1. monoclinic HfO2 (P21/c), vacancy of Hf next to interstitial Li: PBE0 (remark: the atom fills the vacancy) ε(-3/-1) − Ev 2.09 eV
2. BaO6Ta2 (P-31m), H in an interstitial position: r²SCAN with HSE06 band edges ε(-1/+1) − Ev 4.06 eV, Ec − ε(-1/+1) 1.87 eV
3. CdN8Na4U3 (R-3m), Cd vacancy defect: r²SCAN with HSE06 band edges (remark: further charges may be stable) luminescence band width at 300 K for capture of an electron by the defect with charge +2 0.47 eV
4. β-Ga2O3 (C2/m), O-site N neighboring Ga-site Ti: HSE06 hybrid DFT complex binding energy for N_O⁺¹ + Ti_Ga⁺¹ → (N_O–Ti_Ga)⁺² (positive = bound) -0.40 eV, complex binding energy for N_O⁰ + Ti_Ga⁺¹ → (N_O–Ti_Ga)⁺¹ (positive = bound) -0.17 eV, complex binding energy for N_O⁻¹ + Ti_Ga⁺¹ → (N_O–Ti_Ga)⁰ (positive = bound) 0.55 eV